Computed values

crystal; space group; theory; result
NiRhIrPt; P4mm; r²SCAN; "elastic constant C11 499 GPa; elastic constant C12 149 GPa; elastic constant C13 198 GPa; elastic constant C33 363 GPa; elastic constant C44 167 GPa; elastic constant C66 121 GPa"
TlCuScSe3; P21/m; r2SCAN+rVV10; "Tl 6s orbital occupancy per atom 1.9; band center ε_6s − EF of occupied Tl states -4.32 eV; Tl 6p orbital occupancy per atom 1.0; Cu 3d orbital occupancy per atom 9.6; band center ε_3d − EF of occupied Cu states -2.45 eV; Sc 3d orbital occupancy per atom 1.7"
ErCuS2; Pnma; r²SCAN; "electron effective mass mn* (density of states) 2.0 m_0; effective density of states in the conduction band at 300 K 6.8e+19 cm^-3; spacing of the two lowest CBs 0.00 eV; hole mass 1.2 m_0; hole DOS mass mdh 1.1 m_0; valence-band effective DOS at 300 K 3e+19 cm^-3"
Co5Ga3Ge2; Cmcm; r²SCAN; "Ge 4s orbital occupancy per atom 1.4; band center ε_4s − EF of occupied Ge states -9.36 eV; Ge 4p orbital occupancy per atom 2.9; band center ε_4p − EF of occupied Ge states -4.15 eV"